Simulation summary

We ran r2SCAN meta-GGA on Zr3Pd3Al2Ga (Ama2) and found that its total energy minus that of the Amm2 configuration in which 33% of pairs are unlike is 2.448 meV atom⁻¹.